First-principles data

Compound  Symmetry  Case  Functional  Result
AlN  #186  Al primary knock-on atom (PKA), wurtzite lattice, 4 N nearest neighbours, simulation cell of 192 atoms at 0 K, initial velocity at roughly 3° to [11-20] and 33° to the direction towards a bonded neighbour, along a line passing 0.2 Å from the Al atom 3.1 Å in front, a single 61.6 eV recoil event  r2SCAN molecular dynamics  number of vacant Al sites left 0.00; number of vacant N sites left 1; number of atoms left out of place (interstitial, shifted or on another element's site) 2; number of atoms that took a like atom's site 1; final distance of the struck atom from its site 0.0 Å
Al2O3  -  Al primary knock-on atom (PKA), α-Al2O3 structure type, 6 coordinating O atoms, supercell of 190 atoms at 0 K, launched along [1 -0.81 -0.19 -0.49] with 56.3 eV of kinetic energy, 39° from the vector to a coordinating atom, Al atom 3.1 Å ahead lying 0.7 Å off the recoil line, individual trajectory  r2SCAN molecular dynamics  number of vacant Al sites left 1; number of vacant O sites left 0.00; number of atoms left out of place (interstitial, shifted or on another element's site) 2; number of atoms that took a like atom's site 0.00; final distance of the struck atom from its site 1.6 Å